DFT results

[r2SCAN+rVV10] CH3-terminated a-SiO₂ (a proxy for SiOCH, with Si-CH₃ and OH coverages of 2.8 and 1.4 nm⁻², respectively) holding the species formed in O-H* + WF₆ → O-WF₅* + HF, H2 adsorbed, 1.45 nm² supercell (remark: not checked against measurements; one patch of a glass that a learned potential made; the slab may have a lower form): molecular adsorption energy (negative if bound) = -0.08 eV
[rev-vdW-DF2//r2SCAN+rVV10] bare W(110) slab, bis(tert-butylimido)bis(dimethylamido)molybdenum adsorbed on a full inhibitor layer of bis(dimethylamino)dimethylsilane (bound by SiMe2(NMe2)2 → SiC4H12N* + C2H6N*; 1.3 per nm²), 1.48 nm² supercell (remark: not checked against measurements): molecular adsorption energy (negative if bound) = -0.65 eV